Crystal	Symmetry	Functional	Ba 5d PDOS at E_F (states/eV/Ba atom)	Ga 4s PDOS at E_F (states/eV/Ga atom)	Ga 4p PDOS at E_F (states/eV/Ga atom)	Ge 4s PDOS at E_F (states/eV/Ge atom)	Ge 4p PDOS at E_F (states/eV/Ge atom)
Ba6GaGe2	Immm	r2SCAN	0.48	0.020	1.32	0.007	0.69